Formula	Symmetry	Case	Method	Remark	Result
silicon	-	complex formed by a substitutional Zn impurity and an interstitial Cu atom, charge 0, spin 1/2, about Cs symmetry, nucleus: Si with 3 Si at 2.34 to 2.36 Å, 1 Cu at 2.53 Å and 1 Zn at 2.55 Å, with the most spin, mean of 2 alike	hybrid DFT (HSE06)	-	atomic spin population (Voronoi partitioning) 0.168 electrons; s contribution to the site's PAW-sphere spin magnetisation 0.009 electrons; PAW-sphere p spin population of the atom 0.070 electrons; integrated d spin density inside the atomic PAW sphere 0.001 electrons
dizirconium silicide	#140	Cl substituting for Si	DFT (PBEsol)	not checked against measurements	relative formation energy of Cl (most stable site = 0) under extreme Zr-rich conditions, at which a native defect forms at no energy cost 0.00 eV; relative formation energy of Cl (most stable site = 0) under extreme Si-rich conditions, at which a native defect forms at no energy cost 0.47 eV; defect formation energy relative to the lowest-energy Cl site, with chemical potentials halfway between their extremes 0.00 eV
Si–N bond-breaking step in wet etching of silicon nitride by aqueous HF₂⁻ (SiH-NH at one corner of a Si₄(NH)₆ cage cluster, H at the others)	-	extra explicit waters: 3, etchant: 1 M, mechanism: associative	ωB97M-V/C-PCM//B3LYP-D4	this method missed its lab check; the change with temperature is unreliable; ωB97M-V's Si-N barriers are far below those from measured etch rates	lg(k/s⁻¹) per bond from Eyring theory at 80 °C and c(etchant) = 1 mol/L 3.6
low-density amorphous structure of InGaZnO₄ at 5.53 grams per cubic centimetre	-	Zn atom (bonded to 4 O; to 5 O without the defect; 3.69 Å from the defect) at interstitial H (charge +1; as a hydroxyl; nearest metals Zn at 2.4 Å, In at 2.6 Å, In at 2.7 Å, Ga at 2.9 Å and In at 3.4 Å)	DFT (r2SCAN)	not checked against measurements; a learned potential made the glass; includes a lasting rearrangement of the glass; without the cell's charged background, about 0.2 eV higher per unit of positive charge; with the core hole its sign may differ	Zn 1s BE shift (initial state only) vs. mean Zn BE of the defect-free film 0.00 eV; change in the atom's initial-state Zn 1s binding energy on introducing the defect 0.11 eV
Si dangling bond with mixed back-bonding (two O, one Si) near SiO₂-covered Si(110)	-	1.4 Å into the amorphous SiO2 from interface 1, total charge 0, reaction: Si-H + H2O → Si-OH + H2	DFT (r2SCAN)	one path at one site in one model; the products have a lower arrangement; not checked against measurements	activation energy for the reverse reaction, Ea,r 1.75 eV; reaction energy, ΔE -0.09 eV
Sc₃GaC	#221	after r2SCAN structural relaxation	r2SCAN + spin-orbit coupling + Boltzmann transport with a constant relaxation time	the same calculation in r2SCAN missed its lab check on Hall coefficients for a constant mean free path; its Fermi surface is small, so slight doping could change this greatly	ordinary low-field Hall coefficient RH at 295 K (negative for electrons) -224 ×10⁻¹⁰ m³/C
O-precovered Ru(0001) (0.25 ML, hcp sites, 2×2)	-	C atom (bonded to H, C and S, and to O of the surface) of intact adsorbed thiophene, adsorbate coverage of 0.99 per nm²	r2SCAN ΔSCF on r2SCAN+rVV10 geometries	not checked against measurements; partly dissociated, with a bond stretched by over 18%; a bond of the surface opens	core-level C 1s binding-energy shift (relative to C bonded to H, C and S in gaseous thiophene, after adding the adsorbate-free surface's work function) 0.19 eV; initial-state part of the C 1s shift (relative to C bonded to H, C and S in gaseous thiophene, after adding the adsorbate-free surface's work function) 2.76 eV; final-state (screening) part of the C 1s shift (relative to C bonded to H, C and S in gaseous thiophene, after adding the adsorbate-free surface's work function) -2.57 eV
monoclinic hafnium oxide	-	complex formed by Nb substituting for Hf and an O vacancy, oxygen site having 3 hafnium neighbours, mean distance 2.08 Å, excess of spin-up over spin-down worth 1 μB at charge -2 and 2 μB at charge -3, charge -2 relaxed to a metastable form	HISS + one-dimensional multiphonon theory with HSE06 coupling	a lower electronic state was found; the spin is unsure; the carrier changes its orbital on the way; such values missed their lab check badly, and real capture can be far faster	direct multiphonon-emission cross section for conduction-band electron capture at 300 K, q = -2 2.6e-19 cm²
SiH₃(ads) on Si-precovered Ir(111) with an Si areal density of 7.8 × 10^14 cm⁻²	-	in-plane cell area 1.03 nm²	rev-vdW-DF2	-	minimum Si-Si bond length between adsorbate and surface 2.35 Å; adsorbate Si–H bond length 1.49 Å
gas-phase reaction SiCl3(NEtMe) → SiCl3(NHMe) + C2H4	-	-	PBE0-D3(BJ)	not checked against measurements	heat of reaction at 298 K (ΔH, negative if exothermic) 90.5 kJ/mol; entropy of reaction at 298 K and 1 bar 169 J/(mol K)
SiMeCl3 adsorbed on fluorinated α-Al2O3(0001), with 15.3 bridging F per nm²	-	undissociated, 0.73 molecules/nm²	r2SCAN+rVV10	-	minimum non-bonding separation of adsorbate Cl from surface Al 3.80 Å; largest change in Si-Cl bond length on adsorption 0.004 Å; largest change in Si-C bond length on adsorption -0.002 Å; largest change in C-H bond length on adsorption -0.001 Å
gas-phase dissociative electron attachment e⁻ + 1-C6H12 → CH2CHCH2CH2CH2 + CH3⁻	-	parent molecule: 1-hexene	CCSD(T)//ωB97X-D3(BJ)	not checked against measurements	0 K thermochemical threshold energy 3.71 eV
CuInP2S6-type monolayer of CuInP2S6 in its polar form	-	the polar form is taken with its dipole pointing up, in an applied vertical field D/ε0, positive upward, atoms held fixed, steps are vacuum above minus below, without the applied field's own drop	DFT (LDA)	not checked against measurements	potential step ΔV under a vertical field of -2 V/nm -637.5 mV; potential step ΔV under a vertical field of -1 V/nm -120.0 mV; potential step ΔV under a vertical field of -0.4 V/nm 190.5 mV; potential step ΔV under a vertical field of 0 V/nm 397.4 mV; potential step ΔV under a vertical field of 0.4 V/nm 604.3 mV; potential step ΔV under a vertical field of 1 V/nm 914.6 mV
wurtzite-structure GaN containing 8.33 at.% lithium and 8.33 at.% niobium relative to total cations	-	zero pressure, single Ga₄₀Li₄Nb₄N₄₈ SQS realization, lowest switching path found with all atoms free to move independently, 48 f.u.	DFT (PBEsol)	not checked against measurements	barrier height for polarization switching 83.3 meV per formula unit
molybdenum disilicide	#139	interstitial Li atom	PBEsol on r2SCAN geometries	not checked against measurements; may not be converged with the cell's size	heat of solution of Li from bulk lithium 3.32 eV
bare Mo(110) surface	-	reaction [C4H10N]* + MoO2Cl2 → Cl* + [C4H10N]MoO2Cl* at a full inhibitor layer of butylamine (bound by BuNH2 → C4H10N* + ½ H2; 5.9 per nm²), less one molecule per cell,, supercell area 1.54 nm², p_gas = 10 Pa	transition-state theory on optB88-vdW//r2SCAN+rVV10	not checked against measurements; from a constrained structure, not a true saddle; the adsorbed precursor is ionized, so this holds only at about one per cell; the top may be a constrained point on the way into the layer; with estimated vibrations	log10 of the rate constant from the adsorbed state in s⁻¹ at 400 °C 4.1